First-principles data

- Mo(NtBu)2(NMe2)2 adsorbed on dried amorphous SiO2, with strained, exposed Si and 1.4 free OH per nm², non-dissociative adsorption, θ = 0.34 nm⁻²: rev-vdW-DF2//r2SCAN+rVV10 (remark: the same calculation in r2SCAN+rVV10 missed its lab check; one small patch, and a learned potential made the glass; the surface is metastable, as it has a lower form) energy of adsorption, negative when adsorption is favorable -3.00 eV
- Me2AlCl on Cl-terminated Si(111) (one Cl per top-layer Si atom), non-dissociative adsorption, θ = 0.87 nm⁻²: r2SCAN+rVV10 (remark: not checked against measurements; counts from the monomer, though the vapour can be largely dimers) energy of adsorption, negative when adsorption is favorable -0.38 eV
- acetylacetone (enol) adsorbed on amorphous Al2O3 with 7.2 OH per nm², non-dissociative adsorption, θ = 0.90 nm⁻²: HSE06-D3//r2SCAN+rVV10 (remark: not checked against measurements; one small patch, and a learned potential made the glass; the surface is metastable, as it has a lower form) energy of adsorption, negative when adsorption is favorable -1.40 eV
- MoO₂Cl₂ on the Si-precovered (16.9 atoms nm⁻²), Si-terminated tetragonal MoSi₂(112) surface, slab cell with a surface area of 1.24 nm²: rev-vdW-DF2 (remark: this method missed its lab check on clean surfaces; the surface itself rearranges; the layer rearranges into a lower form than its reference; the layer has a lower arrangement that the search missed) Ead (negative = bound) -2.29 eV
- Zn(C₂H₅)₂ on F/Mo(110) at an F precoverage of 10.7 atoms/nm², slab cell with a surface area of 1.12 nm²: r2SCAN+rVV10//rev-vdW-DF2 (remark: the same calculation in rev-vdW-DF2 missed its lab check on clean surfaces; the layer rearranges into a higher form than its reference, and a lower one may exist; an adsorbed state may be short-lived; the layer has a lower arrangement that the search missed) Ead (negative = bound) -1.75 eV
- CH3F adsorbed on Ni-terminated δ-Ni2Si(100) (axes b < a < c): RPBE//rev-vdW-DF2 (remark: the same calculation in rev-vdW-DF2 missed its lab check) Ead (negative = bound) -0.01 eV, ΔEf (vs. CH₄(g), HF(g), H₂(g)) 1.20 eV
- GaCl3 adsorbed on hydroxylated monoclinic ZrO2(-111), with 4.5 bridging OH per nm², coverage 0.75 per nm², intact: rev-vdW-DF2//r2SCAN+rVV10 (remark: not checked against measurements; counts from the monomer, though the vapour can be largely dimers; a bond of the surface opens) energy of adsorption, negative when adsorption is favorable -2.44 eV
- SiMe3(OH) adsorbed on Ru(0001), with a quarter layer of O in hcp hollows (2×2), non-dissociative adsorption, θ = 0.99 nm⁻²: vdW-DF2 (remark: not checked against measurements) energy of adsorption, negative when adsorption is favorable -0.95 eV
- HfCp(NMe2)3 adsorbed on Ge(100)-(2×1), with one H on each dimer atom, non-dissociative adsorption, θ = 0.78 nm⁻²: ωB97M-V//r2SCAN+rVV10 (remark: not checked against measurements) energy of adsorption, negative when adsorption is favorable -0.82 eV
- acetylacetone (enol) adsorbed on β-Si3N4(0001) with 6.0 F and 6.0 NH per nm², non-dissociative adsorption, θ = 0.67 nm⁻²: RPA+rSE@PBEsol//r2SCAN+rVV10 (remark: not checked against measurements) energy of adsorption, negative when adsorption is favorable -0.58 eV
- Pt(MeCp)Me3 adsorbed on Si0.5Ge0.5(100)-(2×1), with one H on each dimer atom, non-dissociative adsorption, θ = 0.82 nm⁻²: RPBE-D3//r2SCAN+rVV10 (remark: not checked against measurements; one random arrangement of the alloy) energy of adsorption, negative when adsorption is favorable -0.54 eV
- NMe3 adsorbed on bare TiN(100), non-dissociative adsorption, θ = 0.86 nm⁻²: vdW-DF2 (remark: the same calculation in r2SCAN+rVV10 missed its lab check) energy of adsorption, negative when adsorption is favorable -0.86 eV
- adsorbed CH₄ on fluorinated bixbyite-phase Y₂O₃(111) with a bridging F density of 3.1 nm⁻², non-dissociative adsorption, θ = 0.52 nm⁻²: rev-vdW-DF2//r2SCAN+rVV10 (remark: not checked against measurements) energy of adsorption, negative when adsorption is favorable -0.25 eV
- BF₃ adsorbed on fluorinated monoclinic HfO₂(001) with 7.6 bridging F per nm², non-dissociative adsorption, θ = 0.95 nm⁻²: HSE06-D3//r2SCAN+rVV10 (remark: not checked against measurements; one of several forms of this termination; the surface is metastable, as it has a lower form) energy of adsorption, negative when adsorption is favorable -1.32 eV
- HCl + bare diamond(100)-(2×1) symmetric-dimer system, non-dissociative adsorption, θ = 0.99 nm⁻²: rev-vdW-DF2//r2SCAN+rVV10 (remark: the same calculation in r2SCAN+rVV10 missed its lab check; at best metastable, as a reacted form is lower in r2SCAN+rVV10) energy of adsorption, negative when adsorption is favorable -0.23 eV
- CH3 adsorbed on Si-terminated IrSi(011) (axes b < a < c) precovered with 3.2 (Cp) per nm², slab cell with a surface area of 1.57 nm²: rev-vdW-DF2 (remark: this method missed its lab check on clean surfaces) Ead (negative = bound) -2.17 eV
- N2 adsorbed on bare CoSi2(111), ending in a Si-Co-Si trilayer, coverage 0.91 per nm², intact: RPBE (remark: not checked against measurements) energy of adsorption, negative when adsorption is favorable 0.04 eV
- Ru(EtCp)2 adsorbed on hydroxylated anatase TiO2(001), with 4.7 terminal OH per nm², coverage 0.78 per nm², intact: ωB97M-V//r2SCAN+rVV10 (remark: not checked against measurements; the real surface's reconstruction is left out) energy of adsorption, negative when adsorption is favorable -1.09 eV
- HfCl₄ on GaN(101̄0) with each top-layer Ga capped by one F and each top-layer N by one H, non-dissociative adsorption, θ = 1.01 nm⁻²: r2SCAN+rVV10 (remark: not checked against measurements; at best metastable, as a reacted form is lower in r2SCAN+rVV10) energy of adsorption, negative when adsorption is favorable -1.68 eV
- NO adsorbed on the hydroxylated (101̄0) surface of wurtzite ZnO carrying 3.0 terminal OH, 3.0 bridging OH and 3.0 H₂O per nm², non-dissociative adsorption, θ = 0.75 nm⁻²: rev-vdW-DF2//r2SCAN+rVV10 (remark: not checked against measurements) energy of adsorption, negative when adsorption is favorable -0.17 eV
- ZrCl₄ on amorphous Si₂N₂O with 1.7 NH₂/nm², 3.4 OH/nm² and 3.4 NH/nm², non-dissociative adsorption, θ = 0.85 nm⁻²: rev-vdW-DF2//r2SCAN+rVV10 (remark: not checked against measurements; one small patch, and a learned potential made the glass; the surface is metastable, as it has a lower form) energy of adsorption, negative when adsorption is favorable -1.48 eV
- SiCl3CH3 adsorbed on Si-terminated ZrSi2(021) (axes c < a < b): optB88-vdW//rev-vdW-DF2 (remark: the same calculation in rev-vdW-DF2 missed its lab check) Ead (negative = bound) -0.51 eV, E_f (vs. CH₄(g), SiH₄(g), HCl(g), H₂(g)) -2.97 eV
- C2H5OH adsorbed on bare Pd(111), non-dissociative adsorption, θ = 0.95 nm⁻²: vdW-DF2 (remark: the same calculation in r2SCAN+rVV10 missed its lab check) energy of adsorption, negative when adsorption is favorable -0.53 eV
- atomic Br adsorbed on Si-terminated C54-TiSi2(111) precovered with 8.8 Si per nm², 1.36 nm² cell: r2SCAN+rVV10//rev-vdW-DF2 (remark: the same calculation in rev-vdW-DF2 missed its lab check on clean surfaces) Ead (negative = bound) -2.84 eV, change in adsorption energy relative to the clean surface (positive = weaker binding) 0.06 eV